Computed values

Mg4AgAl (No. 97) was studied in PBEsol, where its volume equals 20 Å³/atom.